Computed values

manganese aluminum silicide MnAlSi2 in No. 63 | r²SCAN | mass density 3.73 g cm⁻³ | E_compound − E_competing phases 174 meV atom⁻¹ | cohesive energy per atom 4.10 eV per atom | Fermi-level density of states 0.37 per eV per atom
Zn2ZrGeN4 in No. 31 | r²SCAN | mass density 5.86 g cm⁻³ | E_compound − E_competing phases 52 meV atom⁻¹ | cohesive energy per atom 4.64 eV per atom